First-principles data

ZrWC2 in P-6m2 (-1.2% uniaxial strain along [1-100]) was studied in PBEsol, where its a equals 3.014 Å, its c-axis lattice parameter equals 5.792 Å, its density ρ equals 10.82 g/cm³, its average nearest-neighbor distance equals 2.222 Å, its minimum first-shell coordination distance d_min of Zr equals 2.356 Å and its maximum distance from Zr to its first-shell neighbors equals 2.356 Å. Within PBE, tetragonal Ru2TaTi in P4/mmm is found to have a DOS within ~0.2 eV of E_F of 0.820 states/eV per atom, a mean Fermi speed of 3.106 10⁵ m/s, an isotropic shear modulus μ (Hill approximation) of 74.75 GPa, an aggregate Young's modulus Y (VRH) of 202.4 GPa, an elastic stiffness constant C11 of 331.2 GPa and an elastic stiffness constant C12 of 145.8 GPa. AuAgSn3 in C2 (+3% uniaxial strain along [100]) was studied in PBE, where its calculated band gap equals 0.00 eV. tetragonal Ni2AsBr in P-4m2 was studied in MACE-MPA-0 (machine-learned potential), where its ΔH_f equals -0.04 eV atom⁻¹. trigonal Mo2Se3Te in P3m1 (under biaxial strain of -1.5% in the (0001) plane) was studied in PBE+D3(BJ) (remark: doubtful), where its average ε_∞ equals 15.68 and its static refractive index n(0) averaged over directions equals 3.960. Within HSE06@PBE, orthorhombic BaCsBr3 in Pnma is found to have a calculated band gap of 5.63 eV. Within GFN1-xTB (tight binding), tetragonal In3P2As in I-4m2 is found to have an elastic stiffness constant C44 of 25.68 GPa, a Poisson's ratio (Voigt–Reuss–Hill average) of 0.352, a Vickers hardness predicted by an empirical model of 3.102 GPa, a polycrystalline longitudinal sound velocity of 4.270 km s⁻¹, a transverse acoustic velocity v_T in polycrystalline form of 2.042 km s⁻¹ and a θ_D^el of 227.8 K. Within PBEsol, orthorhombic TaOS in Cmmm is found to have a DOS within ~0.2 eV of E_F of 0.510 states/eV per atom. Within PBE, monoclinic VTa3C4 in C2/m is found to have a DOS within ~0.2 eV of E_F of 0.427 states/eV per atom. Within PBE+D3, trigonal GaInN2 in P3m1 (uniaxial [11-20] strain of -3%, laterally clamped) is found to have an E_strain of 9.232 meV/atom and a stress along the uniaxial loading direction (positive for tension) of -7.111 GPa. cubic CaTiO3 in Pm-3m was studied in GW (G₀W₀@LDA), where its calculated lowest direct band-gap energy E_dir equals 3.966 eV. When CaTiO3 (orthorhombic perovskite, Pnma) is measured, the smallest direct gap is 3.5 eV (Gamma-Gamma, approximate). GdGaO3 in R3c was studied in SevenNet-l3i5 (machine-learned potential), where its isotropic shear modulus μ (Hill approximation) equals 62.51 GPa, its aggregate Young's modulus Y (VRH) equals 161.6 GPa, its elastic stiffness constant C11 equals 281.6 GPa, its elastic stiffness constant C12 equals 144.3 GPa, its elastic stiffness constant C13 equals 70.78 GPa and its elastic stiffness constant C33 equals 140.2 GPa. cubic PdFe3N in Pm-3m was studied in r²SCAN, where its DOS within ~0.2 eV of E_F equals 0.644 states/eV per atom, its spin polarization ratio near the Fermi energy equals -79.49 % and its highest spin magnetic moment among all atomic sites equals 2.885 μB. monoclinic Sn2NiPdAg4 in Pm (under biaxial strain of -2% in the (001) plane) was studied in PBEsol, where its a equals 4.940 Å, its lattice parameter b equals 4.492 Å, its c-axis lattice parameter equals 5.940 Å, its density ρ equals 10.51 g/cm³, its average nearest-neighbor distance equals 2.763 Å and its minimum first-shell coordination distance d_min of Sn equals 2.727 Å. Within PBE+D3(BJ), InGa3Te4 in P3m1 is found to have a density ρ of 5.547 g/cm³, an average nearest-neighbor distance of 2.629 Å, an a of 4.129 Å, a c-axis lattice parameter of 16.91 Å and an avg. NN distance at the Te site (3 neighbors) of 2.727 Å. Within LDA, antifluorite K2Se is found to have a lowest zone-centre optic mode frequency (negative when imaginary) of 127.5 cm⁻¹ and an average ε_∞ of 3.432.